Computed values

clean (110) surface of tungsten, C atom (bonded to H, 2 C and Ru, and to W of the surface) of intact adsorbed Ru(EtCp)2, coverage = 0.88/nm2 by r2SCAN+rVV10 (remark: partly dissociated, with a bond stretched by over 18%) → r(C-H) 1.09 Å, shortest C–C bond length 1.54 Å, longest C–C bond length 1.56 Å, r(C-Ru) 2.29 Å, C(adsorbate)-W(surface) bond distance 2.26 Å, vertical position with respect to the top non-H surface atom prior to adsorption 2.3 Å
gas-phase electron-impact dissociative ionization e + W(CO)3(NH3) → W(CO)3⁺ + NH3 + 2e by CCSD(T)//ωB97X-D3(BJ) (remark: not checked against measurements) → thermodynamic threshold energy at 0 K 9.70 eV
initially bare cubic TaN(100), then modified (N replaced by O: 5.2 per nm²), recoil ejection of N from the surface, kick along the outward normal to the N atom, which has 4 N-Ta bonds to the surface and lies 2.38 Å below the highest atom, 0.77 nm² cell at 0 K by r2SCAN meta-GGA → mean length of its N-Ta bonds to the surface before the kick 2.08 Å, QTAIM charge of the kicked N atom prior to the kick -1.64 e, pre-recoil average Bader net charge of the tantalum atoms bonded to it 1.53 e
monoclinic hafnia (P21/c), sulfur-titanium pair (S_O–Ti_Hf), q = +1, S = 1/2, 3-fold coordinated O site with a mean Hf–O distance of 2.08 Å, approximate C1 symmetry by r2SCAN on HSE06 geometries (remark: this charge is never the stable one) → sum of Hf atomic spin populations 0.03 electrons, sum of O atomic spin populations 0.47 electrons, sum of S atomic spin populations 0.49 electrons, sum of Ti atomic spin populations 0.01 electrons
anatase-type TiO2 with 1 Zn on the Ti sublattice and 1 Zn in interstitial positions per 16 formula units, energetically preferred among the configurations studied, mechanically free, space group No. 25 (Pmm2) by DD-PBE0 on r2SCAN+rVV10 geometries (remark: not checked against measurements; functionals give different space groups) → theoretical energy gap 3.33 eV
H/Si(110) (H-capped everywhere but the reacting site), band of the Si-H stretch of SiH bonded to three Si (2 modes per cell) at the reacting site after the step SiHCl3(g) → SiHCl2* + Cl* (at two bonded surface atoms (bare Ge and bare Ge)), cell area 1.3 nm² by r2SCAN+rVV10 (remark: the product may have lower forms) → ⟨d⟩ of the stretching bonds 1.488 Å, bond-projected interatomic force constant in Cartesian coordinates 16.4 eV/Å²
zinc-blende InP (F-43m), As on In's site, charge +1, spin 1/2, about Td symmetry, nucleus: P with 1 As at 2.47 Å and 3 In at 2.60 Å, with the most spin, mean of 4 alike by HSE06 hybrid DFT (remark: the isotropic part lacks core polarization) → isotropic hfcc a(³¹P) 238 MHz, dipolar ³¹P hyperfine coupling T (A∥ = A_iso + 2T) 55.7 MHz
pseudomorphic Al0.25Ga0.75N layer on a GaN(0001) substrate, N atom (bonded to 1 H at 1.00 Å and 3 Ga at 1.95 to 1.96 Å; bonded to the added H; 3.8 Å into the GaN from the interface at the N face (000-1) of GaN) at interstitial H (charge +1; 2.8 Å into the GaN from the interface at the N face (000-1) of GaN) in a stack by PBEsol ΔSCF on HSE06 geometries (remark: atoms' shifts narrowly missed their lab check; one small model of the interface; the alloy is an ordered stand-in) → N 1s core-level shift relative to the same atom in the defect-free structure 1.08 eV, initial-state term of ΔE_B(N 1s) relative to the same atom in the defect-free model 0.70 eV, N 1s chemical shift due to final-state effects, relative to the same atom in the defect-free system 0.38 eV
Al on the Hf sublattice at the 180° domain boundary on (010) in polar orthorhombic Hf0.5Zr0.5O2 (Pca2_1, No. 29), tetragonal pattern kept, polar layers in register, cations ordered in planes alternating along c, -1% biaxial strain across the polar axis, charge -1, defect at (0, 0, 0) of the non-polar parent cell, one defect per 53 Å² of wall by HSE06 on r2SCAN+rVV10 geometries (remark: not checked against measurements; uncorrected for its images' field, which can attract the wall) → magnitude of the energy change of the defect from one domain to the other 0.000 eV
amorphous mixed oxide of indium, gallium and zinc in the atomic proportions 1:2:1, O atom (bonded to 2 In, 1 Ga and 1 Zn; 3.15 Å from the defect) at interstitial H (charge +1; as a hydroxyl; nearest metals Ga at 2.4 Å, Ga at 2.8 Å, Ga at 2.8 Å, Zn at 2.8 Å and Ga at 2.9 Å) by r2SCAN meta-GGA (remark: not checked against measurements; a learned potential made the glass; includes a lasting rearrangement of the glass; without the cell's charged background, about 0.2 eV higher per unit of positive charge; with the core hole its sign may differ) → initial-state O 1s binding energy relative to the average for oxygen in the defect-free film 0.21 eV, initial-state ΔBE(O 1s) vs. the same atom without the defect 0.28 eV
nickel disilicide (Fm-3m), paired Ni and Si vacancies by RPBE + transition-state theory with r2SCAN vibrations (remark: the same calculation in r2SCAN missed its lab check on diffusion in compounds; an unusually large prefactor, for which the harmonic approximation is untested) → log₁₀ of the defect's own diffusivity (cm²/s, not multiplied by defect concentration) at 300 °C -12.3
hafnon (hafnium silicate), tin substitutional on hafnium, M_tot = 1 μ_B at q = +1, M_tot = 0 μ_B at q = 0 by DD-r2SCAN (remark: from an extrapolated curve; such barriers missed their lab check, and real ones can be far lower) → ΔE_b for hole capture, q = 0 (classical, from potential energy curves along the configuration coordinate) 0.10 eV, Marcus barrier height for hole trapping at the defect with charge 0 0.11 eV
gold (Fm-3m), freestanding (111) thin film (t = 0.71 nm), 3 layers of atoms, upper face decorated with ordered hydrogen adatoms at an areal density of 6.8 nm⁻² by r2SCAN meta-GGA (remark: not checked against measurements; the adsorbed layer is unstable against desorbing as molecules) → E_ads per H atom (vs. ½ H2, negative = exothermic, ZPE excluded) 0.14 eV
free-standing GeO2(110) thin film (rutile, P42/mnm, 6 cation layers), p(2×1), clean surfaces, 2 Y on Ge sites plus 1 O vacancy per 36 Å², dopants one cation layer below the surface by LDA on r2SCAN+rVV10 geometries (remark: the same calculation in r2SCAN+rVV10 missed its lab check) → Y segregation energy relative to the slab centre (negative if favourable) -0.258 eV per Y
RuF4* on Al/Ru-terminated RuAl(110) by rev-vdW-DF2 (remark: some starts fell apart, so it may be short-lived) → adsorption zero-point energy difference, adsorbed minus free state 0.02 eV, Bader charge on the adsorbate (net) -2.22 e, work function shift on adsorption at 1 adsorbate per 1.01 nm² 0.22 eV, wavenumber of the stiffest harmonic adsorbate mode 399 cm⁻¹
iridium monosilicide (Pnma), vacancy-mediated magnesium diffusion, substitutional on the Si site, paired with a Si vacancy, b < a < c setting by r2SCAN meta-GGA → Q_B(Mg, TS) from Bader charge analysis 1.60 e, local magnetic moment on Mg in the transition state 0 Bohr magnetons, relaxation volume ΔV_rel at the transition state 3.1 Å3, d_min(Mg-Si) at the TS 2.47 Å, d_min(Mg-Ir) at the TS 2.50 Å
gaseous Mo(OH)4Cl by ωB97X-D3(BJ) → μ 0.28 D
dissociation of adsorbed CH3OH into adsorbed CH2OH and H on CO-precovered Mo(110) (7.1 CO per nm²), surface cell area 1.12 nm² by RPBE//rev-vdW-DF2 → barrier height from the adsorbed reactant to the transition state 1.03 eV, transition-state energy relative to the separately adsorbed products 0.67 eV, transition-state destabilization relative to the clean surface, both energies referenced to the gas (positive = less stable) 0.05 eV
a-Al2O3/a-InGaZn4O7 stack, Zn atom (bonded to 1 N at 1.88 Å and 2 O at 1.96 to 2.11 Å; bonded to the added N; 2.8 Å into the amorphous InGaZn4O7 from the interface) at an O vacancy with added N (charge -1; 2.1 Å into the amorphous InGaZn4O7 from the interface) in a stack by HSE06 hybrid DFT (remark: one small model of the interface) → zinc partial atomic charge (IAO scheme, ground state) 1.44 e
bare AlN(10-10), band of the symmetric N-C stretch of CH3 bonded to N (the lower in wavenumber of 2 such; one mode per cell) at the reacting site after the step Hf(NMe2)4 → Hf(NMe2)3* + NMe2*, 0.9 nm² cell by rev-vdW-DF2 (remark: the product may have lower forms) → wave number (harmonic) 878 cm⁻¹
gas-phase abstraction reaction of MoBr4 with SiCl3 to give MoBr3 and SiBrCl3 by transition-state theory with Eckart tunneling on PBE0-D3(BJ)//ωB97X-D3(BJ) (remark: not checked against measurements; overstated, as the saddle lies below the reactants) → common logarithm of the high-pressure limiting rate coefficient in cm³ molecule⁻¹ s⁻¹ at 100 °C -12.8, common logarithm of the high-pressure limiting rate coefficient in cm³ molecule⁻¹ s⁻¹ at 200 °C -13.4, common logarithm of the high-pressure limiting rate coefficient in cm³ molecule⁻¹ s⁻¹ at 300 °C -13.8, common logarithm of the high-pressure limiting rate coefficient in cm³ molecule⁻¹ s⁻¹ at 400 °C -14.0
OH-terminated α-cristobalite SiO2(101) with 4.9 single Si-OH groups per nm², band of the Mo-C stretch of C bonded to Mo and O (one mode per cell) at the reacting site after the step Mo(CO)6 → Mo(CO)5* + CO, cell area 1.6 nm² by DFT (PBEsol) (remark: not checked against measurements; the product may have lower forms) → per-cell infrared absorption intensity for light polarized normal to the surface 0.1 km/mol
bond scission of adsorbed RuO3(OH) that gives RuO4* and H* on ruthenium (10-11) by harmonic transition-state theory on rev-vdW-DF2 (remark: this method missed its lab check on barriers; the barrier may be far too high, as the path may not begin at the reactant's lowest pose) → log10 k_b (s⁻¹ per site, unit coverages) at 300 °C 0.8
fourth transition state in the aqueous cleavage of the Ti-O bond of Ti(OH)3-OTi(OH)3 (a cluster model of TiO2) by H2O2 (keeping its O-O bond), 3 further explicit waters, etchant at 1 mol/L, a path on which the metal first binds the new group; at this point: Ti-O breaks by ωB97M-V/SMD//B3LYP-D4 → Ti-O Wiberg bond order (bond to the leaving group) 0.08, IAO charge on the central Ti atom 1.44 e, IAO charge on the leaving O -0.70 e